Simulation summary

## rutile GeO2 (P42/mnm) with F on 1.04% of the O sites (7.5×10²⁰ cm⁻³), periodic array of neutral dopants, at the undoped r2SCAN lattice, no spin-orbit coupling
TASK on r2SCAN geometries results
remark: not checked against measurements
number of free electrons per dopant: 1

## clean CoSi2(111) surface with Si–Co–Si trilayer termination, F atom (bonded to Ta; one of 3 alike) of intact adsorbed TaF5, adsorption density 0.91 nm⁻²
r2SCAN+rVV10 results
remark: partly dissociated, with a bond stretched by over 18%
bond length F-Ta: 1.85 Å
height above the adsorbate-free surface's top heavy atom: 2.7 Å

## an intermediate of the gas-phase ligand exchange Al(CH3)2Cl + Al(N(CH3)2)3 → Al(N(CH3)2)(CH3)2 + Al(N(CH3)2)2Cl, singlet, with both the old and the new bonds
PW6B95-D3(BJ)//ωB97X-D3(BJ) results
remark: not checked against measurements
enthalpy at 298 K relative to the separated reactants: -179.5 kJ/mol

## theta-alumina, vacancy–nitrogen complex (V_Al–N_O), charge -1, spin 1/2, on the Al site with 4 O at a mean 1.77 Å and the O site with 3 Al at a mean 1.79 Å, about C1 symmetry, nucleus: O with 4 Al at 1.90 to 1.95 Å, 2.59 Å from the atom with the most spin
DFT-HSE06 results
remark: this charge is never the stable one
net p spin on the atom (in its PAW sphere): 0.014 electrons

## bare Ge(100), with buckled dimers (p(2×2)), surface Ge atom (bonded to 3 Ge, and to Ti of the adsorbate; 0.3 Å below the adsorbate-free surface's top heavy atom) beside the adsorbed product of the step Ti(NMe2)4 → Ti(NMe2)3* + NMe2*, coverage 0.78 per nm²
HSE06 ΔSCF on r2SCAN+rVV10 geometries results
remark: its lab check passed, but had no case like this; a 3p hole stands in for the 3d one; the product may have lower forms
core-level Ge 3d5/2 binding energy (from the vacuum level of the adsorbate-free surface, calibrated to one measured line): 33.55 eV
core-level Ge 3d5/2 binding-energy shift (relative to the substrate's own line): -0.27 eV

## C-type scandium oxide, scandium vacancy, Sc site surrounded by 6 O atoms averaging 2.12 Å away, m_tot(q = -2) = 1 μB, m_tot(q = -3) = 0 μB
DFT-r2SCAN results
remark: one charge is never the lowest (negative U)
mass-weighted displacement ΔQ between the charge states (-2/-3): 1.62 amu^½ Å
largest displacement of an atom between the charge states (-2/-3): 0.13 Å

## a-InGaO (In:Ga = 2:1), O atom (neighbours Ga at 1.81 Å (which has 4 O), Ga at 1.91 Å (5 O), In at 2.18 Å (7 O); 3.74 Å from the defect) at an O vacancy holding one H (charge -1; as H on metal; the missing O was bonded to 1 In and 2 Ga; nearest metals In at 1.7 Å, Ga at 1.9 Å, Ga at 2.4 Å, In at 3.2 Å and Ga at 3.4 Å)
HSE06 on r2SCAN geometries results
remark: such values missed their lab check; a learned potential made the glass; it may ionize in a larger cell; metals trap two of the electrons, and in HSE06 such forms are almost never as stable as charge +1
quadrupole coupling C_Q of ¹⁷O: 5.56 MHz
field-gradient asymmetry η: 0.79

## reaction HfCp2* → Hf(cyclo[CCHCHCHCH])(Cp)* + H* on Hf/N-terminated HfN(100)
r2SCAN+rVV10//rev-vdW-DF2 results
remark: this method puts whole depositions too far uphill
reaction energy (each species adsorbed separately): -0.85 eV